[MACE-MPA-0 (machine-learned potential)] rhombohedral HfCrF6 (R-3) (remark: without LO-TO splitting): highest zone-center phonon frequency = 592 cm⁻¹
[PBEsol+U] tetragonal MnRbCsCl4Br2 (I-4m2), keeping the CsKMnCl4Br2 lattice: largest spin moment on one atom = 3.570 μB
[SCAN+rVV10] rhombohedral Ca3SeO6 (R-3): hole mass (harmonic mean over directions) = 2.295 m_e
[vdW-DF2] trigonal CoIrRu4 (P3m1), -2.4% [11-20] uniaxial strain: density of states within about 0.2 eV of the Fermi level = 0.912 states/eV per atom, spin polarisation near the Fermi level = -2.86 %, largest spin moment on one atom = 1.248 μB
[DFT-PBEsol] monoclinic Si7C (Pm), at 2.5 gigapascals: volume = 16.8 Å³ per atom
[DFT-r2SCAN] Ca2AlGaN2 (Pmma) (remark: doubtful): density of states within about 0.4 eV of the Fermi level = 0.159 states/eV per atom
[DFT-r2SCAN] monoclinic AuAsSe (P21/m), at 1.5 gigapascals: calculated band gap = 0.00 eV
[DFT (LDA)] tetragonal Cu3Zn4 (I4/mmm): density of states within about 0.2 eV of the Fermi level = 0.224 states/eV per atom
[PET-OMAD-S (machine-learned potential)] orthorhombic Pd15Nb2HfSi3 (Cmmm): volume = 15.1 Å³ per atom
[DFT-HSE06] orthorhombic MnCoFe (Pnma), -1% [010] uniaxial strain: volume = 9.7 Å³ per atom
[PET-OMat-S (machine-learned potential)] LiVSe2 (P-3m1), at 4 GPa: elastic constant C44 = 41.59 GPa, Poisson's ratio (Hill average) = 0.347, longitudinal speed of sound in a polycrystal = 4.210 km/s, transverse speed of sound in a polycrystal = 2.038 km/s, elastic Debye temperature = 263.4 K
[DFT-PBEsol] tetragonal AlNi12Sb3 (P4/mmm): bulk modulus = 196 GPa
[DFT-PBEsol] Hg3Zn4Te7 (R3m), R3m order with 43% unlike pairs (remark: doubtful: the gap is so narrow that the bands may be crossed or inverted): calculated smallest direct gap = 0.060 eV
[DFT-HSE06] tetragonal Al3CuP2S2 (P-4m2): volume = 19.6 Å³ per atom
[DFT-HSE06] MoPt2Se5Te (Cm): calculated band gap = 0.49 eV
[GFN1-xTB (tight binding)] monoclinic Al3Ga4As7 (C2), ordered C2 structure with 62% unlike-atom pairs: elastic Debye temperature = 294.6 K